Si(110) with all other surface sites terminated by H, reaction GeCl3* + H* → GeCl2* + HCl(g) (elimination from an adsorbed fragment; the group's Cl leaves with the other site's H) at two bonded surface atoms (Si-GeCl3 and Si-H), calculated in a cell of 1.25 square nanometers by r2SCAN+rVV10 (remark: the saddle may be that of another motion) → zero-point correction to the activation barrier -0.07 eV
α-quartz SiO2(0001) slab at a geminal hydroxyl coverage of 9.7 OH/nm², etch step (*O)SiF3 + ClF3(g) → *OClF2 + SiF4(g) (ClF3 breaking the last Si-O back bond; once the site has reacted with 1 HF), computational cell spanning 1.44 nm² in the surface plane by r2SCAN+rVV10 → zero-point correction to the activation barrier (from the adsorbed state) 0.01 eV, zero-point correction to the transition-state energy (relative to the separated reactants) 0.03 eV, zero-point correction to the adsorption energy before reaction 0.02 eV, zero-point correction to the reaction energy (from the separated reactants to the separated products) -0.01 eV
Ge(110), with one H on each top Ge atom, etch step (*Ge)(*GeH)2Ge(CH3) + HF(g) → (*Ge)(*GeH)GeF(CH3) + *GeH2 (HF breaking the Ge-Ge chain bond), 1.36 nm² cell by r2SCAN+rVV10 → zero-point correction to the activation barrier (from the adsorbed state) -0.11 eV, zero-point correction to the transition-state energy (relative to the separated reactants) -0.06 eV, zero-point correction to the adsorption energy before reaction 0.05 eV, zero-point correction to the reaction energy (from the separated reactants to the product) 0.03 eV
monoclinic HfO2(-111) with hydroxyl coverages of 2.3 OH/nm² (terminal) and 2.3 OH/nm² (bridging), reaction O-H* + O-Sn(NMe2)3* → (O)2Sn(NMe2)2* + HNMe2 (later ligand exchange; following O-H* + Sn(NMe2)4 → O-Sn(NMe2)3* + HNMe2; the grafted Sn is bonded to two O of the surface), cell cross-section 1.31 nm² parallel to the surface by r2SCAN+rVV10 → zero-point correction to the activation barrier -0.09 eV
Si0.5Ge0.5(100), OH-terminated Si and H-terminated Ge in each dimer, on alternate sides of the row, etch step (*GeH)(*Si)2Si(OH) + HF(g) → (*GeH)(*Si)SiF(OH) + *SiH (HF breaking the Si-Si back bond), r(Si–O) 1.66 Å, r(Si–Si) 2.35 and 2.37 Å, r(Si–Ge) 2.47 Å in the initial state, 1.22 nm² cell by r2SCAN+rVV10 (remark: one random arrangement of the alloy) → zero-point correction to the activation barrier (from the adsorbed state) -0.15 eV, zero-point correction to the transition-state energy (relative to the separated reactants) -0.06 eV, zero-point correction to the adsorption energy before reaction 0.09 eV, zero-point correction to the reaction energy (from the separated reactants to the product) 0.03 eV